Calculated properties

Q: What does PBEsol give for ZrAu$_3$ (Pmmn, orthorhombic) (r2SCAN structure, axes a < c < b)?
A: The areal ballistic conductance for transport normal to the (001) plane is 0.394 ×10¹⁵ S/m², the areal ballistic conductance for transport normal to the (100) plane is 0.471 ×10¹⁵ S/m², the areal ballistic conductance for transport normal to the (010) plane is 0.705 ×10¹⁵ S/m², the areal ballistic conductance for transport normal to the (110) plane is 0.546 ×10¹⁵ S/m², the areal ballistic conductance for transport normal to the (101) plane is 0.465 ×10¹⁵ S/m² and the areal ballistic conductance for transport normal to the (011) plane is 0.556 ×10¹⁵ S/m².

Task: estimate the r²SCAN + SOC result for NbAu$_2$ (P6/mmm, hexagonal) (r2SCAN structure) (remark: the lattice has imaginary phonons at 295 K in one or more functionals).
Answer: areal ballistic conductance for transport normal to the (0001) plane 0.613 ×10¹⁵ S/m², areal ballistic conductance for transport normal to the (10-10) plane 0.247 ×10¹⁵ S/m², areal ballistic conductance for transport normal to the (11-20) plane 0.255 ×10¹⁵ S/m² and areal ballistic conductance for transport normal to the (10-11) plane 0.555 ×10¹⁵ S/m²

Task: estimate the r2SCAN result for Zr$_3$AlN (Cmcm, orthorhombic) (r2SCAN structure, axes a < c < b).
Answer: areal ballistic conductance for transport normal to the (111) plane 0.655 ×10¹⁵ S/m²

Q: What does PBEsol give for GeNb$_3$S$_6$ (P6$_3$/mcm, hexagonal) (r2SCAN structure)?
A: The areal ballistic conductance for transport normal to the (0001) plane is 0.0715 ×10¹⁵ S/m², the areal ballistic conductance for transport normal to the (10-10) plane is 0.269 ×10¹⁵ S/m², the areal ballistic conductance for transport normal to the (11-20) plane is 0.269 ×10¹⁵ S/m² and the areal ballistic conductance for transport normal to the (10-11) plane is 0.254 ×10¹⁵ S/m².

Task: estimate the LAK result for tetragonal yttrium disilicide (r2SCAN structure).
Answer: areal ballistic conductance for transport normal to the (001) plane 0.653 ×10¹⁵ S/m², areal ballistic conductance for transport normal to the (100) plane 0.524 ×10¹⁵ S/m², areal ballistic conductance for transport normal to the (110) plane 0.558 ×10¹⁵ S/m², areal ballistic conductance for transport normal to the (101) plane 0.540 ×10¹⁵ S/m² and areal ballistic conductance for transport normal to the (111) plane 0.565 ×10¹⁵ S/m²

Q: What does LAK give for Heusler Rh$_2$CuSn (Fm-3m, cubic) (r2SCAN structure)?
A: The areal ballistic conductance for transport normal to the (001) plane is 0.588 ×10¹⁵ S/m², the areal ballistic conductance for transport normal to the (110) plane is 0.540 ×10¹⁵ S/m² and the areal ballistic conductance for transport normal to the (111) plane is 0.559 ×10¹⁵ S/m².

Task: estimate the r²SCAN + SOC result for RhHg$_2$ (P4/mmm, tetragonal) (r2SCAN structure).
Answer: areal ballistic conductance for transport normal to the (001) plane 0.493 ×10¹⁵ S/m², areal ballistic conductance for transport normal to the (100) plane 0.430 ×10¹⁵ S/m², areal ballistic conductance for transport normal to the (110) plane 0.551 ×10¹⁵ S/m², areal ballistic conductance for transport normal to the (101) plane 0.449 ×10¹⁵ S/m² and areal ballistic conductance for transport normal to the (111) plane 0.429 ×10¹⁵ S/m²

Q: What does LAK give for CaIr$_3$Si$_7$ (R-3c, rhombohedral) (r2SCAN structure)?
A: The areal ballistic conductance for transport normal to the (0001) plane is 0.184 ×10¹⁵ S/m², the areal ballistic conductance for transport normal to the (10-10) plane is 0.262 ×10¹⁵ S/m², the areal ballistic conductance for transport normal to the (11-20) plane is 0.266 ×10¹⁵ S/m² and the areal ballistic conductance for transport normal to the (10-11) plane is 0.254 ×10¹⁵ S/m².

Q: What does r²SCAN + SOC give for Ag2ScAl (Fm-3m) (remark: not checked against measurements)?
A: The areal ballistic conductance for transport normal to the (001) plane is 0.505 ×10¹⁵ S/m², the areal ballistic conductance for transport normal to the (110) plane is 0.521 ×10¹⁵ S/m², the areal ballistic conductance for transport normal to the (111) plane is 0.556 ×10¹⁵ S/m² and the orientation-averaged ballistic conductance per unit area is 0.530 ×10¹⁵ S/m².

Q: What does r²SCAN + SOC give for SrAg$_2$ (Imma, orthorhombic) (r2SCAN structure, axes a < b < c)?
A: The areal ballistic conductance for transport normal to the (001) plane is 0.395 ×10¹⁵ S/m², the areal ballistic conductance for transport normal to the (100) plane is 0.427 ×10¹⁵ S/m², the areal ballistic conductance for transport normal to the (010) plane is 0.336 ×10¹⁵ S/m², the areal ballistic conductance for transport normal to the (110) plane is 0.433 ×10¹⁵ S/m², the areal ballistic conductance for transport normal to the (101) plane is 0.427 ×10¹⁵ S/m² and the areal ballistic conductance for transport normal to the (011) plane is 0.370 ×10¹⁵ S/m².

Q: What does PBEsol give for LaRhIn (P-62m, hexagonal) (r2SCAN structure)?
A: The areal ballistic conductance for transport normal to the (0001) plane is 0.522 ×10¹⁵ S/m², the areal ballistic conductance for transport normal to the (10-10) plane is 0.360 ×10¹⁵ S/m², the areal ballistic conductance for transport normal to the (11-20) plane is 0.363 ×10¹⁵ S/m² and the areal ballistic conductance for transport normal to the (10-11) plane is 0.510 ×10¹⁵ S/m².

Q: What does PBEsol give for BaAg (Pnma) (r2SCAN structure, axes b < c < a)?
A: The areal ballistic conductance for transport normal to the (001) plane is 0.250 ×10¹⁵ S/m², the areal ballistic conductance for transport normal to the (100) plane is 0.242 ×10¹⁵ S/m², the areal ballistic conductance for transport normal to the (010) plane is 0.287 ×10¹⁵ S/m², the areal ballistic conductance for transport normal to the (110) plane is 0.288 ×10¹⁵ S/m², the areal ballistic conductance for transport normal to the (101) plane is 0.255 ×10¹⁵ S/m² and the areal ballistic conductance for transport normal to the (011) plane is 0.284 ×10¹⁵ S/m².

Q: What does HSE06 give for Lu$_2$Ni$_2$In (Cmmm, orthorhombic) (r2SCAN structure, axes c < a < b)?
A: The areal ballistic conductance for transport normal to the (111) plane is 0.677 ×10¹⁵ S/m².

Task: estimate the r2SCAN result for AuSb$_2$ (gold diantimonide) (Pa-3, cubic) (r2SCAN structure).
Answer: areal ballistic conductance for transport normal to the (001) plane 0.479 ×10¹⁵ S/m², areal ballistic conductance for transport normal to the (110) plane 0.436 ×10¹⁵ S/m² and areal ballistic conductance for transport normal to the (111) plane 0.441 ×10¹⁵ S/m²

Q: What does LAK give for La3InC (Pm-3m) (r2SCAN structure)?
A: The areal ballistic conductance for transport normal to the (001) plane is 0.166 ×10¹⁵ S/m², the areal ballistic conductance for transport normal to the (110) plane is 0.162 ×10¹⁵ S/m² and the areal ballistic conductance for transport normal to the (111) plane is 0.164 ×10¹⁵ S/m².

Task: estimate the PBEsol result for Ti$_3$Pt$_5$ (Ibam, orthorhombic) (r2SCAN structure, axes a < c < b).
Answer: areal ballistic conductance for transport normal to the (001) plane 0.362 ×10¹⁵ S/m², areal ballistic conductance for transport normal to the (100) plane 0.410 ×10¹⁵ S/m², areal ballistic conductance for transport normal to the (010) plane 0.285 ×10¹⁵ S/m², areal ballistic conductance for transport normal to the (110) plane 0.392 ×10¹⁵ S/m², areal ballistic conductance for transport normal to the (101) plane 0.397 ×10¹⁵ S/m² and areal ballistic conductance for transport normal to the (011) plane 0.347 ×10¹⁵ S/m²